First-principles data

r²SCAN+rVV10 run on orthorhombic LaAgMgSe3 in Pnma finished: mass density = 6.07 g/cm³, signed distance to the hull of all other phases (positive above) = 44 meV atom⁻¹, cohesive energy per atom = 4.36 eV per atom
r²SCAN+U run on K2CuCl4 in P42/mnm finished: mass density = 2.28 g/cm³, signed distance to the hull of all other phases (positive above) = 31 meV atom⁻¹
r2SCAN meta-GGA run on CuP3Se2S6 in P21212 finished: mass density = 3.01 g/cm³, signed distance to the hull of all other phases (positive above) = 33 meV atom⁻¹, cohesive energy per atom = 3.26 eV per atom
r2SCAN meta-GGA run on tetragonal Sr2HfZn in I4/mmm finished: mass density = 5.49 g/cm³, signed distance to the hull of all other phases (positive above) = 755 meV atom⁻¹, cohesive energy per atom = 2.23 eV per atom, Fermi-level density of states = 0.75 per eV per atom
r²SCAN+U+rVV10 run on monoclinic GaNbO2F4 in C2, treated as non-magnetic finished: mass density = 4.51 g/cm³
r2SCAN meta-GGA run on monoclinic BaZnSbTe4 in P21/c finished: mass density = 5.20 g/cm³, signed distance to the hull of all other phases (positive above) = 57 meV atom⁻¹, cohesive energy per atom = 2.93 eV per atom
r2SCAN meta-GGA run on tetragonal In2O in I41/acd finished: mass density = 5.92 g/cm³, signed distance to the hull of all other phases (positive above) = 209 meV atom⁻¹, cohesive energy per atom = 3.37 eV per atom, Fermi-level density of states = 0.19 per eV per atom; vs lab value: In2O (phase not stated): density = 6.99 g/cm³
r2SCAN meta-GGA run on monoclinic Ba2CuO2(BO3) in C2/m finished: mass density = 4.97 g/cm³, signed distance to the hull of all other phases (positive above) = 22 meV atom⁻¹, cohesive energy per atom = 5.54 eV per atom
r2SCAN meta-GGA run on orthorhombic Y3Rh2Ge in Cmcm finished: mass density = 6.93 g/cm³, signed distance to the hull of all other phases (positive above) = 80 meV atom⁻¹, cohesive energy per atom = 5.38 eV per atom, Fermi-level density of states = 0.45 per eV per atom
r²SCAN+rVV10 run on PtIn2Se5 in C2/c finished: mass density = 6.92 g/cm³, signed distance to the hull of all other phases (positive above) = 34 meV atom⁻¹, cohesive energy per atom = 3.67 eV per atom
r2SCAN meta-GGA run on rhombohedral Lu2Co15Ru2 in R-3m finished: mass density = 9.88 g/cm³, signed distance to the hull of all other phases (positive above) = 29 meV atom⁻¹, cohesive energy per atom = 4.92 eV per atom, Fermi-level density of states = 0.66 per eV per atom
r2SCAN meta-GGA run on monoclinic Mo2PdCu in P21 finished: mass density = 10.38 g/cm³, signed distance to the hull of all other phases (positive above) = 24 meV atom⁻¹, cohesive energy per atom = 4.85 eV per atom, Fermi-level density of states = 0.50 per eV per atom
r²SCAN+U+rVV10 run on trigonal Ni2Fe2O3(TeO3)2 in P321 finished: mass density = 5.40 g/cm³, signed distance to the hull of all other phases (positive above) = 52 meV atom⁻¹
r²SCAN+rVV10 run on monoclinic CuMg3SbF5 in P21 finished: mass density = 4.42 g/cm³, signed distance to the hull of all other phases (positive above) = 62 meV atom⁻¹, cohesive energy per atom = 4.57 eV per atom, Fermi-level density of states = 0.06 per eV per atom
r2SCAN meta-GGA run on orthorhombic GdRuO3 in Pnma finished: mass density = 8.69 g/cm³, signed distance to the hull of all other phases (positive above) = 65 meV atom⁻¹, cohesive energy per atom = 6.15 eV per atom
r²SCAN+U run on triclinic NiPtGeO5 in P1 finished: mass density = 7.61 g/cm³, signed distance to the hull of all other phases (positive above) = 74 meV atom⁻¹